an O vacancy near the interface of orthorhombic Hf0.5Zr0.5O2(100) on amorphous SiO2 (0.3 Å into the orthorhombic Hf0.5Zr0.5O2 from interface 2) was studied in DFT-HSE06 (remark: one site in one model; the defect moves or rebonds away from this site; this method missed its lab check), where its trap energy above the o-Hf₀.₅Zr₀.₅O₂ valence band maximum, +2/0 transition equals 3.84 eV. Within DFT-HSE06, V_O near the interface of orthorhombic Hf₀.₅Zr₀.₅O₂ with its (100) face on amorphous Al₂O₃ (site 5.9 Å inside orthorhombic Hf₀.₅Zr₀.₅O₂, counted from interface 1, coordinated to 1 Hf and 2 Zr) (remark: one site in one model; the defect moves or rebonds away from this site; this method missed its lab check) is found to have a trap energy above the o-Hf₀.₅Zr₀.₅O₂ valence band maximum, +2/0 transition of 4.49 eV, a (+2/0) defect level below EC of o-Hf₀.₅Zr₀.₅O₂ of 1.07 eV, a trap energy ET − EV for the +2/0 transition, with respect to the a-Al₂O₃ valence band of 4.28 eV and a conduction band minimum of amorphous Al₂O₃ minus the (+2/0) charge transition level of 1.16 eV.